Computed values

optB88-vdW run on GaInZrY [P4mm] (remark: doubtful: it includes the strain energy of another functional's geometry) finished: ΔHf = -0.45 eV/atom